DFT results

hydroxylated α-cristobalite SiO$_{2}$(101) (single silanols, 4.9 OH/nm²), reaction O-SiH2(NEt2)* + NH2 → O-SiH2(NEtCHMe)* + NH3 (hydrogen abstraction by a radical; following O-H* + SiH2(NEt2)2 → O-SiH2(NEt2)* + HNEt2; the grafted Si is bonded to one O of the surface), simulation box cross-sectional area: 1.63 nm2 by transition-state theory on r2SCAN+rVV10 (remark: not checked against measurements; depends by tenths of an eV on whether the radical is hydrogen-bonded; depends on whether the radical takes a hydrogen bond) -> common logarithm of the rate coefficient in s⁻¹ for reaction from the adsorbed state at T = 100 °C 10.4, common logarithm of the rate coefficient in s⁻¹ for reaction from the adsorbed state at T = 200 °C 11.0